First-principles data

HISS run on Zr-Ag-In compound Zr2AgIn [P4/mmm] finished: calculated electronic band gap = 0.00 eV
HISS+SOC run on PoO2 [Fm-3m], +2% biaxial strain in the (001) plane finished: calculated electronic band gap = 2.15 eV
r2SCAN run on K5H4Cl [Immm] (remark: without LO-TO splitting) finished: ω_max(Γ) = 735 1/cm
HSE06 run on anti-ThCr2Si2-type La2BiO2, +1.6% biaxial strain in the (001) plane finished: DOS within ~0.2 eV of EF = 0.134 states/eV per atom, ΔE vs. the undeformed cell = 5.291 meV/atom, direction-averaged in-plane stress σip (positive for tension) = 2.177 GPa
revM06 run on ordered Mg0.5Hg0.5S [P-4m2], -1% uniaxial strain along [100] finished: volume = 24.1 Å³ per atom
HSE06 run on lutetium oxide LuO3 [Cmcm] finished: calculated electronic band gap = 0.00 eV
PBEsol run on cesium silver hafnium fluoride CsAgHfF6 [P312], +4.5% shear strain between [1-100] and [11-20] (remark: without LO-TO splitting) finished: ω_max(Γ) = 566 1/cm
LDA run on CaZnOS [P63mc], +1.5% uniaxial strain along [11-20] finished: ΔE vs. the undeformed cell = 1.222 meV/atom, stress along the uniaxial loading direction (positive for tension) = 1.577 GPa
LDA run on Y2SnTe4 [C2/m] finished: calculated electronic band gap = 0.28 eV
r2SCAN run on Na3Ba2CaP2As [Amm2] finished: volume = 27.0 Å³ per atom
MACE-MPA-0 (machine-learned potential) run on hafnium sulfide Hf2S [P63/mmc], +1.5% biaxial strain in the (0001) plane (remark: without LO-TO splitting) finished: ω_max(Γ) = 277 1/cm
HSE06 run on Ga2SbTe3Se [Cm] finished: volume = 30.8 Å³ per atom
r2SCAN run on Pt-Au compound Pt2Au3 [R-3m], -1% biaxial strain in the (0001) plane finished: lowest Γ-point phonon frequency excluding acoustic modes (imaginary reported as negative) = 26.63 1/cm
PBEsol run on vanadium iridium germanide VIrGe [F-43m] finished: Voigt–Reuss–Hill shear modulus = 67.81 GPa, isotropic Young's modulus in the Voigt–Reuss–Hill (VRH) scheme = 183.3 GPa, C11 = 270.8 GPa, C12 = 172.7 GPa, C44 = 84.26 GPa
PET-MAD-S 1.6 (machine-learned potential) run on barium gold silicide BaAu2Si2 [I4/mmm] (remark: without LO-TO splitting) finished: ω_max(Γ) = 318 1/cm
r2SCAN+D4 run on K2NiF4-type Ca2SiO4 [I4/mmm], -1% biaxial strain in the (100) plane finished: ΔE vs. the undeformed cell = 2.357 meV/atom, direction-averaged in-plane stress σip (positive for tension) = -3.660 GPa
PET-OMat-S (machine-learned potential) run on InGe2NbO8 [I-4m2] finished: lowest Γ-point phonon frequency excluding acoustic modes (imaginary reported as negative) = 104.3 1/cm, direction-averaged lattice contribution to the thermal conductivity at 300 K = 6.271 W/m·K, lattice thermal conductivity κ⊥ (normal to c) at 300 K = 6.425 W/m·K, lattice thermal conductivity κL along c at 300 K = 5.963 W/m·K, orientation-averaged phonon thermal conductivity at 300 K for isotopically pure material = 6.302 W/m·K
PBEsol run on lithium magnesium titanium selenide Li2MgTiSe4 [I-4] finished: total (electronic + ionic) dielectric constant = 9.1
PBEsol run on HgMg3S3Se [R3m] finished: average electron effective mass = 0.16 m₀
PBEsol run on InTe [Fm-3m], +2.4% biaxial strain in the (111) plane finished: lowest Γ-point phonon frequency excluding acoustic modes (imaginary reported as negative) = 82.55 1/cm
r2SCAN run on cobalt nickel germanide CoNiGe2 [Pmc21] finished: calculated electronic band gap = 0.00 eV
r2SCAN run on titanium cobalt silicide TiCoSi [P4/nmm] finished: formation energy = -0.71 eV/atom
rVV10 run on indium aluminum telluride InAlTe3 [Cmc21] (remark: without LO-TO splitting) finished: ω_max(Γ) = 319 1/cm
PBEsol run on Ru-Cu-Al compound RuCuAl6 [Cmmm] (remark: without LO-TO splitting) finished: ω_max(Γ) = 382 1/cm
PBEsol run on Ni-Pt-Al compound Ni2PtAl3 [Cmmm] finished: lowest Γ-point phonon frequency excluding acoustic modes (imaginary reported as negative) = 90.11 1/cm
rVV10 run on SeAsPO6F2 [P3] finished: average electron effective mass = 1.26 m₀
r2SCAN+D4 run on SbAsN6 [R3], +1.5% uniaxial strain along [11-20] finished: volume = 11.7 Å³ per atom
r2SCAN run on RbScC2S6 [R-3] (remark: doubtful) finished: hole eff. mass (directional harmonic avg.) = 1.249 m₀
r2SCAN run on Cu-Ni-Bi-In compound CuNiBi2In8 [I4/mmm] finished: formation energy = -0.03 eV/atom
PBEsol run on Sr2ZnPBi [P21/m] finished: calculated electronic band gap = 0.24 eV
PBEsol run on Ba3S2Se [P-3m1] finished: volume = 32.8 Å³ per atom
r2SCAN run on rubidium potassium phosphide RbK2P [Fm-3m] finished: formation energy = -0.31 eV/atom